Calculated properties

compound & system & theory & remark & result \\
\hline
clean Si(001)-2×1 & gain peak (mostly the scissor of BH2 bonded to Si) in the infrared difference spectrum (after less before, reacting groups only, field normal to the surface, 20 cm-1 line width) of the step BH3(g) → BH2* + H* (at the two atoms of one dimer (bare Si and bare Si)), 2.4 nm² cell & r²SCAN+rVV10 & the product may have lower forms & band position (harmonic approximation) 1103 1/cm \\
α-cristobalite SiO2(101) with a single-silanol density of 4.9 nm⁻² & band of the Mo-N stretch of N bonded to C and Mo (mixed with the rock of CH3 bonded to C; C-N stretch of N bonded to C and Mo; one mode per cell) at the reacting site after the step O-H* + Mo(NtBu)2(NMe2)2 → O-Mo(NtBu)2(NMe2)* + HNMe2, 1.6 nm² supercell & DFT (PBEsol) & such values missed their lab check in r2SCAN+rVV10; the product may have lower forms & band position (harmonic approximation) 1095 1/cm \\
β-Si3N4(0001) with 6.0 NH2 and 6.0 NH per nm² & band of the rock of SiH3 bonded to N (mixed with the skeletal bend at Si bonded to four N; the higher in wavenumber of 2 such; one mode per cell) at the reacting site after the step N-H* + SiH3(NiPr2) → N-SiH3* + HNiPr2, 1.5 nm² cell & rev-vdW-DF2 & such values missed their lab check in r2SCAN+rVV10; the product may have lower forms & band position (harmonic approximation) 784 1/cm \\
OH-covered monoclinic HfO2(-111) (2.3 terminal OH nm⁻², 2.3 bridging OH nm⁻²) & band of the bend of OH bonded to two Hf (the 2nd highest in wavenumber of 5 such; one mode per cell) at the reacting site after the step O-H* + HfBr4 → O-HfBr3* + HBr, 1.3 nm² supercell & r²SCAN+rVV10 & such values missed their lab check in r2SCAN+rVV10; the product may have lower forms & band position (harmonic approximation) 927 1/cm; harmonic vibrational frequency upon H-to-D isotopic substitution 669 1/cm \\